Computed values

CeDyS3 (Pnma, #62) / r2SCAN meta-GGA / net moment without the 4f moments of Dy: 1 μB per formula unit / magnetisation without the 4f moments of Dy: 0.10 T
GdDyBr6 (C2, #5) / r2SCAN+rVV10 / net moment without the 4f moments of Dy: 7 μB per formula unit / magnetisation without the 4f moments of Dy: 0.29 T